First-principles data

Crystal  Theory  Separation work [J m-2]  Shortest film–substrate distance [Å]  Interfacial dipole [eV]
LaVO<sub>4</sub>(001)/Bi<sub>2</sub>Te<sub>3</sub>(0001) interface  r²SCAN+rVV10  0.28  3.06  -0.02